{"compound": "O vacancy with added Cl near the interface of orthorhombic HfO2(100) on amorphous SiO2", "system": "0.3 Å into the orthorhombic HfO2 from interface 1", "method": "HISS", "remark": "one site in one model; includes a wider rearrangement of the stack; not checked against measurements", "Cl binding energy at fixed charge state q = +2 (free-atom reference, positive = bound) [eV]": -0.09, "Cl binding energy at fixed charge state q = +1 (free-atom reference, positive = bound) [eV]": 4.15, "Cl binding energy at fixed charge state q = 0 (free-atom reference, positive = bound) [eV]": 1.84, "Cl binding energy at fixed charge state q = -1 (free-atom reference, positive = bound) [eV]": 3.12, "binding energy (positive if bound) relative to a free Cl atom (Fermi level at mid-gap of orthorhombic HfO2) [eV]": 2.27, "binding energy (positive if bound) relative to a free Cl atom (Fermi level at the CBM of orthorhombic HfO2) [eV]": 2.08}
{"compound": "the aqueous cleavage of the Si-O bond of SiF3-OSiH3 (a cluster model of SiO2) by OH⁻", "system": "1 further explicit water, etchant at 1 mol/L, associative path", "method": "LC-ωPBE-D3(BJ)/SMD//B3LYP-D4", "remark": "this method missed its lab check; with so few waters the separated reactants lie too high, so the etchant seems too reactive", "Gibbs free energy of the reactant complex relative to the separated reactants at 25 °C [kJ mol⁻¹]": 30.8, "ΔG of the adduct intermediate with respect to the separate reactants at 25 °C [kJ mol⁻¹]": -109.1, "Gibbs free energy ΔG at 25 °C of the second transition state, in which the Si–O bond breaks and H is transferred, referenced to infinitely separated reactants [kJ mol⁻¹]": -19.3, "Gibbs free energy of the product complex relative to the separated reactants at 25 °C [kJ mol⁻¹]": -97.3}
{"compound": "monoclinic HfO2(001) between TiN(111) electrodes", "system": "O atom (bonded to 2 Hf at 2.15 to 2.17 Å and 3 Ti at 2.15 to 2.42 Å; 3.1 Å from the defect's centre; 1.4 Å outside the electrode's outer plane) at interstitial N (1.4 Å outside the electrode's outer plane) in a stack", "method": "r2SCAN ΔSCF", "remark": "atoms' shifts narrowly missed their lab check; one small model of the interface; the oxide's binding energies are probably too high", "Fermi-level-referenced O 1s binding energy (calibrated with one measured line) [eV]": 531.80}
{"compound": "Sc- and H-doped o-HfO2 (Pca2₁), Sc on 3.12% of cation sites and H on 1.56% of anion sites", "system": "stress-free, one quasi-random Hf31ScO63H cell, uniform polarization reversal with oxygen crossing the cation planes, through Pbcm", "method": "r2SCAN+rVV10", "remark": "this method missed its lab check; real films switch at far lower fields", "intrinsic E_c from the steepest slope of the path (forward) [MV/cm]": 17.1, "intrinsic E_c from the steepest slope of the path (backward) [MV/cm]": 17.1}
{"compound": "the gas-phase abstraction Sc(Me-amd)3 + H → Sc(CH3NC(CH2)NCH3)(Me-amd)2 + H2", "system": "Me-amd: N,N'-dimethylacetamidinate", "method": "transition-state theory with Eckart tunneling on PBE0-D3(BJ)//ωB97X-D3(BJ)", "remark": "not checked against measurements", "decadic logarithm of the reaction rate constant in cm³ per molecule per second at 100 °C in the high-pressure limit": -13.3, "decadic logarithm of the reaction rate constant in cm³ per molecule per second at 200 °C in the high-pressure limit": -12.8, "decadic logarithm of the reaction rate constant in cm³ per molecule per second at 300 °C in the high-pressure limit": -12.4, "decadic logarithm of the reaction rate constant in cm³ per molecule per second at 400 °C in the high-pressure limit": -12.1}
{"compound": "Y on W's site beside an adatom of H in free-standing monolayer 2H-WS2", "method": "r2SCAN+rVV10", "remark": "the same atoms are lower as another defect; not checked against measurements", "formation energy when neutral (from hcp Y, H2 gas and bcc W) [eV]": 0.96}
{"compound": "wurtzite AlN", "space_group": "P63mc", "system": "Ge on Al's site next to Zn on Al's site, charge 0, atom: N with 1 Ge at 1.83 Å, 2 Al at 1.88 to 1.89 Å and 1 Zn at 2.06 Å, 1.8 Å from the defect", "method": "HSE06 ΔSCF on r2SCAN geometries", "remark": "such values missed their lab check", "N 1s core-level shift (CLS) referenced to the ideal bulk crystal [eV]": 0.27}
{"compound": "4H-SiC", "space_group": "P63mc", "system": "As on Si's site next to vanadium (V, which isn't a vacancy) on Si's site, on the hexagonal site of Si and the quasi-cubic site of Si, net spin 0 μB at charge +2 and 1 μB at charge +1", "method": "HSE06", "remark": "the pair isn't bound at some charges; such values missed their lab check", "emission bandwidth at 0 K for electron capture by a center of charge +2 [eV]": 0.40}
{"compound": "interstitially incorporated Mg in amorphous NbN", "system": "relaxed from the largest voids, mean over sites", "method": "r²SCAN", "remark": "a learned potential made the glass", "Bader charge of Mg at the transition state of the easiest hop [e]": 1.65, "Bader volume of Mg at the transition state of the easiest hop [Å³]": 5.2, "local moment on the Mg atom at the top of the lowest migration barrier [μB]": 0, "nearest-neighbour distance of Mg at the saddle point of the lowest-barrier hop [angstrom]": 1.98}
{"compound": "Ti2CN", "space_group": "I41/amd", "system": "migration of the Au_Ti–V_Ti pair, an ordered alloy", "method": "PBEsol on r2SCAN geometries", "remark": "not checked against measurements; activation energies built on it missed their lab check", "migration barrier E_m (∥ [010]) [eV]": 3.29, "upper bound on the barrier to 3D long-range migration, E_m [eV]": 3.48, "highest transition-state energy among the impurity hops, referenced to the ground-state impurity–vacancy complex [eV]": 1.98}
{"compound": "rhombohedral perovskite LaAlO3", "system": "H–Mg complex (H_i–Mg_Al), in its lowest form at each charge", "method": "DD-r2SCAN", "remark": "rough, as the host's stress is far from linear; not checked against measurements", "defect relaxation volume for q = 0 [Å³]": 9.7, "strain derivative of the formation energy in charge state 0 under tensile biaxial strain in the (001) plane [meV/%]": -238, "lowest slope of formation energy vs. tensile strain among defect orientations, uniaxial stress along [100], charge 0 [meV/%]": -87, "strain derivative of the defect formation energy for uniaxial stress along [100] (tensile strain positive), charge state 0, maximum over defect orientations [meV/%]": 2}
{"compound": "hydroxylated (-111) surface of monoclinic ZrO2 with 4.5 bridging OH groups per nm²", "system": "surface Zr atom (bonded to 6 O, and to S of the adsorbate; 1.6 Å below the adsorbate-free surface's top heavy atom) beside intact adsorbed MeSH, coverage 0.75 per nm²", "method": "r2SCAN on r2SCAN+rVV10 geometries", "remark": "at best metastable, as a reacted form is lower", "Bader charge on Zr in the ground state [e]": 2.62, "Zr Bader charge (core-hole state, incl. hole charge) [e]": 2.66}
{"compound": "amorphous In-Ga-Zn-O (In:Ga:Zn = 3:2:1)", "system": "O atom (bonded to 2 In, 1 Ga and 1 Zn; 3.24 Å from the defect) at an O vacancy (charge 0; the missing O was bonded to 1 In and 2 Ga; nearest metals Ga at 1.5 Å, Ga at 1.7 Å, In at 2.7 Å, Ga at 3.3 Å and Zn at 3.6 Å)", "method": "HSE06 on r2SCAN geometries", "remark": "such values missed their lab check; a learned potential made the glass; the sign means little, as η is near 1", "¹⁷O QCC (C_Q) [MHz]": 2.86}
{"compound": "Si (001) (2×1 phase, H-capped elsewhere)", "system": "band of the rock of GeH3 bonded to Ge (mixed with the rock of GeH3 bonded to Si; 2 modes per cell) at the reacting site after the step Ge2H6(g) → GeH3* + GeH3* (at the two atoms of one dimer (bare Si and bare Ge)), 2.4 nm² cell", "method": "r2SCAN+rVV10", "remark": "the product may have lower forms", "mean harmonic wavenumber weighted by IR intensity [cm^-1]": 456, "ν̃_harm with H replaced by ²H [cm^-1]": 334}
{"compound": "Ta interstitial in hydrogenated amorphous silicon nitride (a-SiN:H, 20 at.% H)", "system": "charge +2, Fermi level at mid-gap, mean over cells' lowest sites", "method": "r²SCAN", "remark": "not checked against measurements; the glass is a bond-switching model; the glass settled further in some cells", "incorporation energy with respect to bulk Ta [eV]": 3.31, "solution energy referenced to the isolated Ta atom [eV]": -4.60}
{"compound": "N2H4/Rh(211) with 1.7 acac nm⁻² preadsorbed", "system": "1.78 nm² cell, acac: acetylacetonate", "method": "rev-vdW-DF2", "remark": "this method missed its lab check on clean surfaces", "ΔE_ads (negative for stable adsorption) [eV]": -1.85}
{"compound": "In-Ga-O in the amorphous phase (In:Ga at. ratio 2:1)", "system": "O atom (neighbours In at 2.19 Å (which has 6 O), In at 2.20 Å (5 O), In at 2.25 Å (6 O), In at 2.30 Å (6 O); 2.02 Å from the defect) at an O vacancy (charge +2; the missing O was bonded to 2 In and 2 Ga; nearest metals Ga at 2.3 Å, Ga at 2.3 Å, In at 2.4 Å, In at 2.4 Å and In at 3.6 Å)", "method": "LAK ΔSCF on r2SCAN geometries", "remark": "not checked against measurements; a learned potential made the glass; without the cell's charged background, about 0.2 eV higher per unit of positive charge", "O 1s chemical shift in binding energy, referenced to the average of all O sites in the defect-free film [eV]": -0.01}
{"compound": "extra hydrogen atom in an interstitial position near the boundary between HfO2 (amorphous) and WS2 (monolayer)", "system": "6.0 Å into the amorphous HfO2 from interface 1, bonded to 1 O at charge +1, bonded to 2 Hf at charge -1", "method": "HISS", "remark": "one site in one model; one charge is only metastable; not converged with the cell's size; its depth differs with its charge; the same calculation in HSE06 missed its lab check", "(+1/0) charge transition level above the VBM of monolayer WS2 [eV]": 4.95, "(+1/-1) charge transition level above the VBM of monolayer WS2 [eV]": 2.99}
{"compound": "Zr(NMe2)4 adsorbed on α-cristobalite SiO2(101) with 4.9 F per nm²", "system": "coverage 0.61 per nm², intact", "method": "r2SCAN+rVV10", "remark": "at best metastable, as a reacted form is lower in r2SCAN+rVV10", "net charge of the adsorbed species by Bader partitioning [e]": 0.11, "adsorption-induced vacuum level shift [eV]": -0.94}
{"compound": "Ti(NH2)3I + NH3 → Ti(NH2)4 + HI (gas-phase protonolysis)", "method": "ωB97M-V//ωB97X-D3(BJ)", "remark": "this method missed its lab check on transition metals' reaction enthalpies", "reaction enthalpy ΔH_r (298 K) [kJ mol⁻¹]": 87.8, "Δ_rG(100 °C, 1 bar) [kJ mol⁻¹]": 85.9, "Δ_rG(200 °C, 1 bar) [kJ mol⁻¹]": 84.9, "Δ_rG(300 °C, 1 bar) [kJ mol⁻¹]": 83.6, "Δ_rG(400 °C, 1 bar) [kJ mol⁻¹]": 82.1}
{"compound": "the reaction Mo(CH2CHCHCH2)3* + O* → Mo(CH2CHCHCH2)2(CH2CHCCH2)* + OH* on Mo(110)", "method": "harmonic transition-state theory on optB88-vdW//rev-vdW-DF2", "remark": "the same calculation in rev-vdW-DF2 missed its lab check on barriers; the barrier may be far too high, as the path may not begin at the reactant's lowest pose", "log10 of the forward rate coefficient in s⁻¹ per surface site at 200 °C, for unit coverages of the reactants": -11.9, "log10 of the forward rate coefficient in s⁻¹ per surface site at 300 °C, for unit coverages of the reactants": -7.5, "log10 of the forward rate coefficient in s⁻¹ per surface site at 400 °C, for unit coverages of the reactants": -4.5, "log10 of the backward rate constant in site⁻¹ s⁻¹ at 300 °C and unit coverages": -0.3}
{"compound": "aqueous SiF3-NHCH3 + F⁻ reaction (Si–N cleavage, SiCN cluster model)", "system": "3 further explicit waters, etchant at 1 mol/L, an alternative to the lowest path found, associative path", "method": "LC-ωPBE-D3(BJ)/SMD//B3LYP-D4", "remark": "this method missed its lab check; ωB97M-V's Si-N barriers are far below those from measured etch rates", "ΔG‡ at 25 °C (maximum rise in G from the reactants or any prior minimum) [kJ mol⁻¹]": 49.7}
{"compound": "bixbyite In2O3", "space_group": "Ia-3", "system": "Mo on In's site next to Si on In's site, charge +2, C1 symmetry", "method": "r²SCAN", "average distance between the defect Si atom and 4 neighboring O atoms [angstrom]": 1.693, "net integrated spin magnetization [μB]": 2}
{"compound": "the reaction HCO* → CH* + O* on Sc/Si-terminated ScSi(010) (axes c < a < b)", "method": "r2SCAN+rVV10//rev-vdW-DF2", "remark": "the same calculation in rev-vdW-DF2 missed its lab check", "E_TS − E_IS, with the adsorbed reactant as initial state [eV]": 0.82}
{"compound": "amorphous Ga-Zn oxide (Ga:Zn = 5:1)", "system": "Ga atom (bonded to 5 O; to 4 O without the defect; 2.58 Å from the defect) at interstitial H (charge -1; as a hydroxyl; nearest metals Ga at 2.5 Å, Zn at 2.5 Å, Ga at 2.6 Å, Ga at 2.7 Å and Ga at 2.9 Å)", "method": "r²SCAN", "remark": "not checked against measurements; a learned potential made the glass; metals trap two of the electrons; without the cell's charged background, about 0.2 eV higher per unit of positive charge; with the core hole its sign may differ", "Ga 1s binding energy shift in the initial-state approximation, relative to the Ga mean in the pristine film [eV]": -0.53, "initial-state chemical shift of the Ga 1s XPS binding energy from the same atom's defect-free value [eV]": -0.26}
{"compound": "ordered Sc0.125Al0.875N", "space_group": "Cm", "system": "Cd atom occupying an Al lattice site (Cd_Al), an ordered alloy, on the 2a site with 4 N neighbours at a mean 1.91 Å", "method": "HSE06", "remark": "not checked against measurements", "E_ZPL (electron capture, initial charge 0) [eV]": 4.43, "Franck–Condon relaxation energy on electron trapping by the 0 charge state [eV]": 0.52, "mean phonon energy E_ph for capture of an electron by the 0 charge state [meV]": 75, "lower bound to the Huang-Rhys S factor for electron capture at a centre in charge state 0": 6.8, "classical CC-diagram barrier to nonradiative electron trapping by a defect of charge 0 [eV]": 7.42, "vertical emission energy for radiative electron capture by the 0 state [eV]": 3.91}
{"compound": "Ni substituting for Ru at the Σ9 (221)[1-10] symmetric tilt grain boundary in CsCl-type RuAl", "system": "one solute atom per 0.80 nm²", "method": "GGA-PBEsol", "remark": "not checked against measurements", "E_seg,min (from a substitutional site in bulk RuAl, negative if bound) [eV]": -0.04}
{"compound": "In-Ga-O in the amorphous phase (In:Ga at. ratio 1:1)", "system": "O atom (bonded to 3 In; to 4 In without the defect; 1.53 Å from the defect) at an O vacancy holding one H (charge -1; as H on metal; the missing O was bonded to 3 In and 1 Ga; nearest metals Ga at 1.9 Å, In at 2.4 Å, In at 2.6 Å, In at 2.7 Å and In at 3.1 Å)", "method": "HSE06 on r2SCAN geometries", "remark": "such values missed their lab check; a learned potential made the glass; it may ionize in a larger cell; metals trap two of the electrons, and in HSE06 such forms are almost never as stable as charge +1; includes a lasting rearrangement of the glass", "¹⁷O QCC (C_Q) [MHz]": 5.04}
{"compound": "diamond-cubic Ge", "space_group": "Fd-3m", "system": "In on Ge's site next to a vacancy of Ge, net spin 1 μB at charge -2 and 0 μB at charge -3", "method": "HISS", "remark": "it has rearranged away from the named sites", "ΔQ (-2/-3) [amu^½ Å]": 0.85, "maximum displacement of any atom between the q = -2 and q = -3 geometries [angstrom]": 0.03}
{"compound": "bare Ir(111)", "system": "ordered monolayer of the amine C12H27N (R-NH2 → RNH2*, R = dodecyl)", "method": "rev-vdW-DF2", "remark": "this kind of calculation missed its lab check", "energetically most favorable coverage on a per-molecule basis (out of 3.93, 4.49 and 5.24) [molecules/nm²]": 3.93}
{"compound": "CoSi2", "space_group": "Fm-3m", "system": "Y migration by the vacancy mechanism, on Co's site, paired with a vacancy of Co", "method": "optB86b-vdW on r2SCAN geometries", "remark": "the same calculation in r2SCAN missed its lab check", "diffusion activation energy at constant vacancy concentration [eV]": 1.02}
{"compound": "TiAl", "space_group": "P4/mmm", "system": "L10 structure, in biaxial tension in (100), equal strains in the plane, free along its normal", "method": "r²SCAN", "remark": "run without spin, though a magnetic state lies lower at the highest stress", "in-plane Cauchy stress (σ_1 + σ_2)/2 under 10% biaxial strain [GPa]": 9.96, "in-plane Cauchy stress (σ_1 + σ_2)/2 under 10.5% biaxial strain [GPa]": 9.85, "in-plane Cauchy stress (σ_1 + σ_2)/2 under 11% biaxial strain [GPa]": 9.40, "in-plane Cauchy stress (σ_1 + σ_2)/2 under 12% biaxial strain [GPa]": 6.50}